Formula, Space group, Case, Functional, Result
HfNbMn2, P4/mmm, "(110) surface, 4.3 Å film", PBEsol+DMFT, largest persistent d-electron local moment in the paramagnet 1.268 Bohr magnetons; largest unscreened (instantaneous) d-shell local moment 2.330 Bohr magnetons; quasiparticle mass enhancement factor m*/m_b 2.202
HfPdCuGa (110) surface, F-43m, 8.8 Å film, LDA, "near-Fermi-level density of states (DOS, window half-width ≈ 0.2 eV) 0.610 states/eV per atom"